First-principles data

monoclinic lutetium dititanate (C2/m, No. 12); r²SCAN (remark: doubtful); conduction-band effective mass: 2.54 m_e
trigonal BaLaCu2Bi2 (P-3m1, No. 164); PBEsol; calculated energy gap: 0.00 eV
trigonal GaSnSb (P-3m1, No. 164); WC; calculated energy gap: 0.00 eV
monoclinic Y4HfZrN6 (C2/m, No. 12); HSEsol; electronic DOS in a window of about ±0.4 eV centered on the Fermi energy: 0.157 states/eV per atom; Γ-point frequency of the computational cell's topmost phonon branch: 593.6 cm-1; excess enthalpy over a mechanical mixture of Immm Y2HfN3 and Immm Y2ZrN3: -0.536 meV per atom
NiAu (P4/nmm); HSE06 (remark: doubtful: the cell isn't fully relaxed); calculated energy gap: 0.00 eV
monoclinic Cu2HgSiSeS2Te (Cm, No. 8), -1.5% uniaxial strain along [100], other dimensions held; TPSSh; calculated lowest direct band-gap energy E_dir: 1.012 eV
monoclinic GaB2AlN3As (Pm, No. 6); HSE06; E_f: -0.39 eV/atom
tetragonal BaCu2P2 (I4/mmm, No. 139); PBEsol; stiffness matrix element C33: 80.55 GPa; stiffness matrix element C44: 53.62 GPa; Drude plasma energy ħω_p averaged over directions: 4.580 eV; basal-plane Drude plasma energy ħω_p: 4.896 eV; Drude plasma energy ħω_p along the c axis: 3.869 eV; ⟨ρλ⟩ (orientational average): 13.23 10⁻¹⁶ Ω m²
Ni2GaAl (P4/mmm); r²SCAN; E_f: -0.52 eV/atom
hexagonal Zr4RuAlC2 (P-6m2, No. 187); HSE12s; calculated energy gap: 0.00 eV
HfAgCu (P4/nmm); HSE06; calculated energy gap: 0.00 eV
tetragonal AgGa3As2S2 (P-4m2, No. 115); PET-MAD-S 1.6 (machine-learned potential); volume per atom: 22.3 Å³ per atom
cubic TiNi2Si (Fm-3m, No. 225); optB88-vdW; volume per atom: 12.2 Å³ per atom
monoclinic Ga2SeS (P2/m, No. 10); r²SCAN (remark: doubtful: it includes the strain energy of another functional's geometry); E_f: -0.73 eV/atom
monoclinic ZrTiTe4 (P2/m, No. 10), +3.6% shear strain between [010] and [100]; rVV10 (remark: without LO-TO splitting); highest optical phonon frequency at Γ: 230 cm-1
Sr2ZnAl7 (P-4m2); LDA; electronic DOS in a window of about ±0.2 eV centered on the Fermi energy: 0.223 states/eV per atom